[DFT-r2SCAN] amorphous InGaZnO4 quenched at 3 K/ps, O atom (bonded to 1 In, 1 Ga and 1 Zn; 3.90 Å from the defect) at interstitial H (charge -1; as H on metal; nearest metals In at 1.8 Å, Ga at 2.1 Å, Ga at 2.6 Å, Ga at 2.8 Å and Ga at 2.8 Å) (remark: such values missed their lab check; a learned potential made the glass; usually not the lowest form at this charge; includes a lasting rearrangement of the glass): quadrupole coupling C_Q of ¹⁷O = 3.85 MHz, field-gradient asymmetry η = 0.19
[transition-state theory on ωB97M-V//r2SCAN+rVV10] amorphous Al2O3 surface with an OH density of 7.2 nm⁻², H2 adsorbed on a full inhibitor layer of ethanethiol (bound by EtSH + OH* → C2H5S* + H2O; 4.5 per nm²), 1.11 nm² cell, gas at 10 Pa (remark: r2SCAN+rVV10 missed its lab check on layers' densities and losses; one patch of a glass that a learned potential made; the slab has a lower form): log10 of the equilibrium fractional coverage by the intact molecule, ignoring reactions (250 °C) = -7.7